DFT results

PBEsol+DMFT predicts that Au substituting for Fe (next to 7 Al and 3 Fe) in LaFe5Al7 [C2] (1 in 10) has a maximum long-time d-shell magnetic moment in the paramagnetic phase of 1.699 μ_B and a largest instantaneous d-shell magnetic moment of 2.272 μ_B.